DFT results

Task: estimate the rev-vdW-DF2 result for CH₂(ads) on CH₂CHCH₂-precovered Ir(111) with a CH₂CHCH₂ areal density of 2.9 × 10^14 cm⁻² (slab area 1.03 × 10⁻¹⁴ cm² per cell).
Answer: closest C(ads)–Ir(surf) contact 2.07 Å and carbon–hydrogen bond length in the adsorbate 1.10 Å